Simulation summary

With DFT (PBEsol), we obtain for oxygen-site sulfur in beta-Ga2O3 (3-coordinated O site (2 octahedral Ga neighbours), q = +2, off-center S) a minimum principal value of the onsite force-constant tensor Φii of the sulfur atom of 9.6 eV/Å², an on-site force constant of S along the intermediate principal axis of 18.3 eV/Å² and a largest eigenvalue of the on-site force-constant matrix of S of 23.6 eV/Å².